WGe2 in I4/mmm, (100) slab, 6.6 Å thick layer
functional: r²SCAN+rVV10
work function Φ: 4.97 eV

Sn3Ge3N8 in Pm, In incorporated on the Sn sublattice (InSn) (site 2 of 3), substituted fraction x = 1/6
functional: PBE+D3(BJ)
remark: doubtful: it includes the strain energy of another functional's geometry
substitution energy: 1.23 eV

Cs2PbCdCl6 in P4/mmm, S incorporated on the Cl sublattice (SCl) (next to 1 Cd and 1 Pb), substituted fraction x = 1/24
functional: PBE
remark: doubtful: the moment doesn't fit the electron count, so bands are partly filled on this k-mesh
total spin magnetic moment of the cell: 0.750 Bohr magnetons
maximum spin magnetic moment on a single atom: 0.371 Bohr magnetons

OsSe2 in Pa-3, Br incorporated on the Se sublattice (BrSe), substituted fraction x = 1/16
functional: r2SCAN
near-Fermi-level density of states (DOS, window half-width ≈ 0.4 eV): 0.099 states/eV per atom

HfSeS in Cm
functional: LDA
calculated E_gap: 0.62 eV

FeB-type ZrSi, neutral Zr vacancy (VZr), in the zirconium-rich limit, using a cell of 32 atoms
functional: r2SCAN
E_form: 4.07 eV

HfSiC2 in P3m1, (11-20) slab, 5.0 Å thick layer
functional: PBEsol
work function Φ: 3.76 eV

CrSiTe3, neutral Cr-on-Si antisite (CrSi) in a sheet, 30-atom simulation cell
functional: PBE
remark: doubtful
CBM depth below vacuum: 4.85 eV

Ru, (0001) slab, 8.6 Å thick layer
functional: PBE
near-Fermi-level density of states (DOS, window half-width ≈ 0.2 eV): 1.274 states/eV per atom

NaZnAs in P4/nmm, neutral Na-on-As antisite (NaAs), biaxial ε∥ = +2.25% on (001), 24 atoms/cell
functional: LDA
total spin magnetic moment of the cell: 0.000 Bohr magnetons
maximum spin magnetic moment on a single atom: 0.000 Bohr magnetons

NbMoS2Se2 in P-6m2
functional: PBE+D2
remark: doubtful
near-Fermi-level density of states (DOS, window half-width ≈ 0.4 eV): 0.426 states/eV per atom

Fe5Co3 in Im-3m, Ni incorporated on the Co sublattice (NiCo), substituted fraction x = 1/12
functional: PBEsol
spin polarization around the Fermi energy: -43.69 %
total spin magnetic moment of the cell: 72.5 Bohr magnetons
maximum spin magnetic moment on a single atom: 2.698 Bohr magnetons

Ga2AlAs3 in Imm2
functional: MS2
calculated E_gap: 1.47 eV

TiN, (001) slab, 16.8 Å thick layer
functional: PET-OMat-S (machine-learned potential)
surface energy: 1.11 J/m²

Al5PAs3Sb in P1, neutral Al interstitial, 30-atom cell, from the pure elements
functional: MACE-MPA-0+D3(BJ) (machine-learned potential)
E_form: 1.65 eV

WMoO6 in Pm, two-dimensional crystal, number of layers: 2
functional: PBE
calculated minimum direct band gap: 1.625 eV